Calculated properties

Q: What does r2SCAN+rVV10 give for Mo(CO)6 adsorbed on rutile SnO2(110) terminated by 4.7 terminal and 4.7 bridging OH groups per nm² (1.29 nm² cell) (remark: not checked against measurements; sensitive to the slab's thickness)?
A: The energy of molecular adsorption, with negative values meaning bound is -0.45 eV.

Q: What does transition-state theory on optB88-vdW//r2SCAN+rVV10 give for the reaction Mo(PhEt)(PhEt·H)* + H2 → Mo(PhEt·H)(H2)* + PhEt on Mo(PhEt)2-exposed amorphous Al2O3 (7.2 OH·nm⁻²) carrying O-Mo(PhEt)(PhEt·H)* from reaction with O-H* (2.22 nm² cell, gas at 10 Pa) (remark: not checked against measurements; a lower path may exist; one patch of a glass that a learned potential made; the adsorbed product is no minimum; the slab has a lower form; with estimated vibrations)?
A: The log10 of the net turnover frequency in s⁻¹ at 150 °C, neglecting competing reactions is -18.1, the log10 of the net turnover frequency in s⁻¹ at 250 °C, neglecting competing reactions is -13.0, the log10 of the net turnover frequency in s⁻¹ at 350 °C, neglecting competing reactions is -9.6 and the log10 of the net turnover frequency in s⁻¹ at 450 °C, neglecting competing reactions is -7.1.

Q: What does transition-state theory on HSE06-D3(BJ)//r2SCAN+rVV10 give for Mo(CO)6 adsorbed on GaN(0001) surface terminated by OH on three quarters of the top Ga and by H2O on the remaining quarter (1.05 nm² cell) (remark: not checked against measurements; the polar slab has an unscreened field; the slab has a lower form)?
A: The base-10 logarithm of the rate constant for desorption of the intact molecule in s⁻¹ at 150 °C is 12.3.

Task: estimate the rev-vdW-DF2//r2SCAN+rVV10 result for the reaction Ru(tmm)(CO)3 → Ru(tmm)(CO)2* + CO* (Ru(tmm)(CO)3 = tricarbonyl(trimethylenemethane)ruthenium) at a full inhibitor layer of pinacolborane (bound by HBpin → HBpin*; 2.2 per nm²) on bare TiN(100) slab (1.78 nm² cell) (remark: not checked against measurements; from a constrained structure, not a true saddle).
Answer: saddle-point energy relative to the isolated reactants 1.06 eV, transition-state energy relative to the adsorbed state 1.39 eV and ΔE‡ shift of the TS level by the inhibitor (inhibited − uninhibited, best site on each) 1.36 eV

Task: estimate the HSE06-D3(BJ)//r2SCAN+rVV10 result for tricarbonyl(trimethylenemethane)ruthenium adsorbed on a full inhibitor layer of bis(dimethylamino)dimethylsilane (bound by SiMe2(NMe2)2 + H* → SiC4H12N* + C2H7N; 2.0 per nm²), less one molecule per cell, on amorphous MoO3 with an OH density of 4.1 nm⁻², as a model of native Mo oxide (1.46 nm² cell) (remark: not checked against measurements; one patch of a glass that a learned potential made; the reference layer relaxed to a lower form).
Answer: energy of molecular adsorption, with negative values meaning bound -0.97 eV

Q: What does optB88-vdW//r2SCAN+rVV10 give for the reaction C4H9S* → C4H8 + SH* at a full inhibitor layer of butanethiol (bound by BuSH → C4H9S* + H*; 4.4 per nm²) on NiSi(010) (bare, space group Pnma, shortest axis b) (1.13 nm² cell) (remark: r2SCAN+rVV10 missed its lab check on layers' densities and losses; the slab has a lower form)?
A: The reaction barrier is 1.37 eV, the energy change of reaction, with the products still adsorbed is 0.88 eV, the overall reaction energy to the desorbed, non-interacting products is 1.57 eV and the by-product desorption energy is 0.69 eV.

Task: estimate the transition-state theory on r2SCAN+rVV10 result for the reaction Mo(PhEt)2 → Mo(PhEt)* + PhEt (Mo(PhEt)2 = bis(ethylbenzene)molybdenum) on a-InGaZnO4 with an OH site density of 6.9 sites/nm² (1.16 nm² cell, gas at 10 Pa) (remark: this method missed its lab check on sticking probabilities; a lower path may exist; an electron probably moves on adsorption; crowded by its periodic images; one patch of a glass that a learned potential made; the slab has a lower form).
Answer: log10 of the net turnover frequency in s⁻¹ at 150 °C, neglecting competing reactions -4.6, log10 of the net turnover frequency in s⁻¹ at 250 °C, neglecting competing reactions -3.4, log10 of the net turnover frequency in s⁻¹ at 350 °C, neglecting competing reactions -3.0 and log10 of the net turnover frequency in s⁻¹ at 450 °C, neglecting competing reactions -2.7

Q: What does transition-state theory on r2SCAN+rVV10 give for the reaction [C9H21NO3Si]H* + HfCl4 → [C9H21NO3Si]HfCl3* + HCl at a full inhibitor layer of (3-aminopropyl)triethoxysilane (bound by APTES → SiC9H22NO3* + H*; 1.7 per nm²) on amorphous Si3N4 surface with 4.3 NH2 nm⁻² and 4.3 NH nm⁻² (1.16 nm² cell, gas at 10 Pa) (remark: not checked against measurements; from a constrained structure, not a true saddle; its edge-sharing tetrahedra may be unusually reactive; one patch of a glass that a learned potential made; the products lie above the transition state; the reference layer relaxed to a lower form; the slab has a lower form; with estimated vibrations)?
A: The log10 A (s⁻¹), reaction from the adsorbed state, 250 °C is 13.1 and the log10 of the forward rate constant from the adsorbed state (s⁻¹) at 250 °C is -3.2.

Task: estimate the r2SCAN+rVV10 result for the reaction Ru(tmm)(CO)3 → Ru(tmm)(CO)2* + CO* (Ru(tmm)(CO)3 = tricarbonyl(trimethylenemethane)ruthenium) at a full inhibitor layer of butyl(dimethylamino)dimethylsilane (bound by SiMe2(nBu)(NMe2) → SiC8H20N* + ½ H2; 1.9 per nm²) on bare Ru(0001) (1.57 nm² cell) (remark: the inhibitors move aside, over an unknown barrier).
Answer: shorter of the two reacting Ru-C distances at the TS 1.88 Å, d_long(Ru-C) of the reacting pairs at the TS 2.67 Å and r‡(Ru–Ru) of the reacting pair 2.68 Å

Task: estimate the optB88-vdW//r2SCAN+rVV10 result for the reaction Ru(EtCp)2 → C14H17Ru* + H* (by C-H scission; Ru(EtCp)2 = bis(ethylcyclopentadienyl)ruthenium) at a full inhibitor layer of aniline (bound by aniline → C6H6N* + ½ H2; 2.7 per nm²) on bare W(110) (1.48 nm² cell) (remark: not checked against measurements; the inhibitors move aside, over an unknown barrier).
Answer: saddle-point energy relative to the isolated reactants 0.71 eV, transition-state energy relative to the adsorbed state 1.89 eV, ΔE‡ shift of the TS level by the inhibitor (inhibited − uninhibited, best site on each) 3.83 eV and adsorbed-product state energy with respect to the isolated reactants -0.29 eV

Q: What does transition-state theory on optB88-vdW//r2SCAN+rVV10 give for the reaction O-H* + Y(MeCp)3 → O-Y(MeCp)2* + MeCpH (Y(MeCp)3 = tris(methylcyclopentadienyl)yttrium) at a full inhibitor layer of (dimethylamino)trimethylsilane (bound by SiMe3(NMe2) + H* → SiC3H9* + C2H7N; 2.8 per nm²) on amorphous SiO2 with 4.1 OH per nm² (1.45 nm² cell, gas at 10 Pa) (remark: not checked against measurements; a product has no bond to the surface, and might desorb; a spectator ligand has slipped on or left its metal; one patch of a glass that a learned potential made; other bonds change too; the slab has a lower form; with estimated vibrations)?
A: The common logarithm of the rate coefficient for the reverse process (per second) at 250 °C is 6.6.

Task: estimate the transition-state theory on ωB97M-V//r2SCAN+rVV10 result for the reaction Si-H* + Hf(MeCp)2Me(OMe) → Si-OMe* + HfH(MeCp)2Me (Hf(MeCp)2Me(OMe) = methoxo(methyl)bis(methylcyclopentadienyl)hafnium) on Si(100)-(2×1), with one H on each dimer atom (1.18 nm² cell, gas at 10 Pa) (remark: r2SCAN+rVV10 missed its lab check on sticking probabilities; a higher saddle may lie on the way; an unconfirmed saddle; from a constrained structure, not a true saddle).
Answer: log10 of the net turnover frequency in s⁻¹ at 150 °C, neglecting competing reactions -11.2, log10 of the net turnover frequency in s⁻¹ at 250 °C, neglecting competing reactions -9.8, log10 of the net turnover frequency in s⁻¹ at 350 °C, neglecting competing reactions -8.7 and log10 of the net turnover frequency in s⁻¹ at 450 °C, neglecting competing reactions -8.0

Q: What does optB88-vdW//r2SCAN+rVV10 give for the reaction O-H* + HfCp(OMe)3 → O-Hf(OMe)3* + CpH (HfCp(OMe)3 = (cyclopentadienyl)trimethoxohafnium) on disordered RuO2 layer on Ru(0001), with 3.8 OH per nm² (a model of ruthenium's native oxide) (1.57 nm² cell) (remark: not checked against measurements; its electronic state is in doubt; one patch of a glass that a learned potential made)?
A: The adsorbed-product state energy with respect to the isolated reactants is -1.17 eV and the E(separated products) − E(separated reactants), with the surface annealed is -0.50 eV.

Task: estimate the transition-state theory on rev-vdW-DF2//r2SCAN+rVV10 result for the reaction HfCp(NMe2)3 → Hf(C5H5)(NMe2)2* + NMe2* (HfCp(NMe2)3 = (cyclopentadienyl)tris(dimethylamido)hafnium) on bare Cu(100) (1.01 nm² cell, gas at 10 Pa) (remark: this method missed its lab check on sticking probabilities; crowded by its periodic images; the adsorbed molecule has a nearly broken bond).
Answer: Arrhenius parameter E_a for the rate constant from the adsorbed state at 250 °C 0.76 eV, log10 of the forward rate constant from the adsorbed state (s⁻¹) at 250 °C 2.5 and log10 of the site-normalised forward rate (s⁻¹) at 250 °C, reverse step neglected -1.4

Q: What does r2SCAN+rVV10 give for the reaction O-H* + Ru(EtCp)(dmpd) → O-Ru(dmpd)* + EtCpH (Ru(EtCp)(dmpd) = (2,4-dimethylpentadienyl)(ethylcyclopentadienyl)ruthenium) on hydroxylated m-ZrO2(-111) slab carrying 4.5 bridging OH per nm² (1.33 nm² cell) (remark: not checked against measurements)?
A: The adsorbed-product state energy with respect to the isolated reactants is 0.06 eV, the overall reaction energy, separated reactants to separated products is 1.73 eV and the by-product desorption energy is 1.67 eV.

Task: estimate the transition-state theory on r2SCAN+rVV10 result for the reaction HfCl4 → HfCl3* + Cl* at a full inhibitor layer of (dimethylamino)trimethylsilane (bound by SiMe3(NMe2) → SiC5H14N* + ½ H2; 2.0 per nm²) on Rh (111), bare (0.99 nm² cell, gas at 10 Pa) (remark: not checked against measurements; from a constrained structure, not a true saddle; r2SCAN+rVV10's magnetism here may be an artefact; the inhibitors move aside, over an unknown barrier; the rate leaves out the wait in a deeper state, so may be far too fast; the top may be a constrained point on the way into the layer; with estimated vibrations).
Answer: log10 A (s⁻¹), reaction from the adsorbed state, 250 °C 12.5 and log10 of the forward rate constant from the adsorbed state (s⁻¹) at 250 °C 7.5